We ran PBEsol+DMFT on Sr3Ta2TiO9 (space group P-3m1) and found that its largest lasting moment of a d shell in the paramagnet is 0.268 μB and its largest instantaneous moment of a d shell is 1.346 μB.
We ran PBEsol+DMFT on δ-Al3Ni2(11-20) surface (4.0 Å film) and found that its largest lasting moment of a d shell in the paramagnet is 0.050 μB, its largest instantaneous moment of a d shell is 0.945 μB and its mass enhancement of the quasiparticles is 1.120.